1. monoclinic FeNi (C2/m, monoclinic): DFT-PBE lattice constant a 8.333 angstrom, unit cell dimension b 2.523 angstrom, c-axis length 4.389 angstrom, calculated density 8.375 g/cm3, mean nearest-neighbour (NN) spacing 2.461 angstrom, conventional unit-cell parameter β 100.1 deg; vs observed: FeNi (tetrataenite, P4/mmm): density 8.275 g/cm³ (calculated from cell)
2. CrTiCN (R3m), W substituting for Ti, under +2% of biaxial strain in the (0001) plane, 14.3% W: DFT-PBEsol (remark: not the ground state) lattice constant a 3.019 angstrom, c-axis length 14.05 angstrom, mean dopant–neighbour distance over the 6 closest atoms 2.127 angstrom, relative change in mean atomic volume 0.459 %